First-principles data

Task: estimate the HSE06 with charged-cell correction result for 30% WS2-alloyed WSe2:Nb (N_Nb = 10^20.68 cm⁻³, T_growth = 950 °C, anion share = 0.7).
Answer: acceptor level 0.151 eV

Task: estimate the VASP (PBEsol) result for CuGaSe2 with Li impurities at 10^19 cm⁻³, obtained under growth conditions of T = 800 °C, anion share 1 and Cu share 1.
Answer: acceptor level 0.0408 eV, log10 of the compensating charge per cm³ 19.53 and supersaturation -0.634 eV

Task: estimate the VASP (PBEsol) result for CuScO2 with Li impurities at 10^20.7 cm⁻³, obtained under growth conditions of T = 850 °C, anion share 0.1 and Cu share 1.
Answer: acceptor level 0.256 eV

Q: What does HSE (33% exact exchange) give for magnesium-doped AlN with a dopant concentration of 10^17 cm⁻³, grown at 1400 °C and anion share 1?
A: The acceptor level is 0.908 eV.

Q: What does HSE (33% exact exchange) with PBEsol spin-orbit shift give for zinc-doped GaAs with a dopant concentration of 10^17.2 cm⁻³, grown at 550 °C and anion share 0.3?
A: The acceptor level is 0.0236 eV.

Task: estimate the VASP (PBEsol with hybrid band edges) result for lithium-doped ZnO with a dopant concentration of 10^15.1 cm⁻³, annealed at 1100 °C after growth at 1300 °C, an anion share of 1 and a hydrogen partial pressure of 10^0 bar (remark: hydrogen from H2 or its compound with the anion, whichever gives it the lower chemical potential).
Answer: acceptor level 0.400 eV

Task: estimate the VASP (PBEsol with hybrid band edges) result for potassium-doped Cu2O with a dopant concentration of 10^17.41 cm⁻³, annealed at 490 °C after growth at 490 °C, an anion share of 1 and a hydrogen partial pressure of 10^0 bar (remark: hydrogen from H2 or its compound with the anion, whichever gives it the lower chemical potential).
Answer: acceptor level 0.145 eV

Task: estimate the HSE06 with charged-cell correction result for niobium-doped WS2 with a dopant concentration of 10^19.6 cm⁻³, grown at 600 °C and anion share 0.
Answer: acceptor level 0.177 eV

Task: estimate the HSE06 defect energies with PBEsol spin-orbit shift result for cadmium-doped InSe with a dopant concentration of 10^17.45 cm⁻³, grown at 650 °C and anion share 0.8.
Answer: acceptor level 0.137 eV

Q: What does HSE (33% exact exchange) with PBEsol spin-orbit shift give for zinc-doped GaSb with a dopant concentration of 10^19 cm⁻³, grown at 700 °C and anion share 1?
A: The acceptor level is 0.0106 eV.

Task: estimate the HSE (33% exact exchange) result for sodium-doped SnSe with a dopant concentration of 10^19.95 cm⁻³, grown at 700 °C and anion share 1.
Answer: acceptor level 0.00300 eV

Task: estimate the HSE06 defect energies result for GaSe, doped with 10^18 cm⁻³ Cd, grown at 900 °C with anion share 0.75.
Answer: acceptor level 0.256 eV

Q: What does HSE (25% exact exchange, 33% in cubic BN) give for beryllium-doped BAs with a dopant concentration of 10^17.7 cm⁻³, grown at 900 °C and anion share 1?
A: The acceptor level is 0.0488 eV.

Q: What does HSE (33% exact exchange) with charged-cell correction give for InP, doped with 10^16.72 cm⁻³ Zn, grown at 850 °C with anion share 0.48?
A: The acceptor level is 0.0341 eV.

Task: estimate the HSE (25% exact exchange in Si, 33% in Ge) result for a crystal of silicon grown at 1200 °C with boron impurities at a density of 10^20.41 cm⁻³.
Answer: acceptor level 0.0283 eV

Task: estimate the HSE (33% exact exchange) with PBEsol spin-orbit shift result for GaSb incorporating 5% GaAs and 10^20.3 zinc atoms per cm³, grown at 500 °C with anion share 0.6 under a hydrogen pressure of 10^−1 bar and subsequently heat-treated at 400 °C.
Answer: acceptor level 0.0113 eV

Q: What does HSE06 (33% exact exchange in cubic BN) with charge corrections give for cubic BN, doped with 10^18.6 cm⁻³ Be, grown at 1700 °C with anion share 1 and 10^−0.5 bar of hydrogen, annealed at 700 °C (remark: hydrogen from H2 or its compound with the anion, whichever gives it the lower chemical potential)?
A: The acceptor level is 0.251 eV.

Q: What does VASP (PBEsol with hybrid band edges) give for magnesium-doped c-GaN with a doping level of 10^15.5 cm⁻³, grown in 10^−1 bar of hydrogen at 1200 °C (anion share 1) and post-annealed at 900 °C (remark: hydrogen from H2 or its compound with the anion, whichever gives it the lower chemical potential)?
A: The acceptor level is 0.127 eV.

Task: estimate the HSE (25% exact exchange, 33% in cubic BN) with charged-cell correction result for beryllium-doped BP with a dopant concentration of 10^18.2 cm⁻³, grown at 1100 °C and anion share 0.45.
Answer: acceptor level 0.0820 eV

Task: estimate the VASP (PBEsol) result for nitrogen-doped GeO2 with a dopant concentration of 10^16.7 cm⁻³, annealed at 1000 °C after growth at 1200 °C, an anion share of 0.9 and a hydrogen partial pressure of 10^0 bar (remark: hydrogen from H2 or its compound with the anion, whichever gives it the lower chemical potential).
Answer: acceptor level 0.883 eV

Q: What does HSE (33% exact exchange) with charged-cell correction give for zinc-doped GaP with a dopant concentration of 10^16.75 cm⁻³, annealed at 550 °C after growth at 850 °C, an anion share of 0.3 and a hydrogen partial pressure of 10^−1 bar?
A: The acceptor level is 0.0474 eV.

Q: What does HSE (25% exact exchange in Si, 33% in Ge) give for gallium-doped germanium with a dopant concentration of 10^20.62 cm⁻³, grown at 900 °C under a hydrogen partial pressure of 10^−2.5 bar and subsequently annealed at 400 °C?
A: The acceptor level is 0.00983 eV.

Task: estimate the HSE06 with charged-cell correction result for tantalum-doped WSe2 with a dopant concentration of 10^20.65 cm⁻³, grown at 1100 °C and anion share 0.5.
Answer: acceptor level 0.151 eV

Q: What does VASP (PBEsol) give for GaN incorporating 48% AlN and 10^15.2 magnesium atoms per cm³, grown at 1400 °C with anion share 1 under a hydrogen pressure of 10^0 bar and subsequently heat-treated at 900 °C (remark: hydrogen from H2 or its compound with the anion, whichever gives it the lower chemical potential)?
A: The acceptor level is 0.234 eV.